Calculated properties

compound	symmetry	method	remark	result
Ta$_3$Cr$_8$Si$_8$	Pnma	r²SCAN	-	nearest neighbours (Cr–Cr) 2.35 Å; nearest neighbours (Cr–Si) 2.37 Å; nearest neighbours (Ta–Si) 2.55 Å
Ca$_2$Sc$_3$Pt$_4$	P2$_1$/c	r²SCAN	-	plasma frequency 2.54 eV; rms Fermi velocity 3.10 ×10⁵ m/s; resistivity times mean free path 25.5 ×10⁻¹⁶ Ω m²; lowest plasma frequency 2.02 eV; highest plasma frequency 2.87 eV; resistivity times mean free path along best axis 20.7 ×10⁻¹⁶ Ω m²
ScNi$_2$Ir	P4/mmm	r²SCAN	-	resistivity times mean free path along worst axis 10.4 ×10⁻¹⁶ Ω m²; spin polarisation of current 0.0 %
Er(IO$_3$)$_3$	P2$_1$/c	HSE06	4f levels left out	calculated band gap 5.1 eV
Rh$_2$Be$_7$	Cmcm	r²SCAN	-	electrons per atom (filled shells, Rh 4d) 8.2; band centre from the Fermi level (filled shells, Rh 4d) -3.18 eV
LaSc3(BO3)4	C2/c	r²SCAN	-	electrons per atom (filled shells, B 2p) 1.0; band centre from the valence band top (filled shells, B 2p) -4.41 eV; electrons per atom (filled shells, O 2p) 4.9; band centre from the valence band top (filled shells, O 2p) -2.72 eV
BaSrAuIn	Amm2	r²SCAN	-	absorption of a small sphere in water (400 to 700 nm) 36 μm²/μm³; absorption of a small sphere in water (700 to 1350 nm) 8.8 μm²/μm³
Rb$_2$PoS$_3$	P2$_1$/c	r2SCAN+rVV10	-	electrons per atom (filled shells, Rb 4p) 6.0; band centre from the valence band top (filled shells, Rb 4p) -9.61 eV; electrons per atom (filled shells, Po 6p) 3.0; electrons per atom (filled shells, S 3p) 4.9; band centre from the valence band top (filled shells, S 3p) -1.04 eV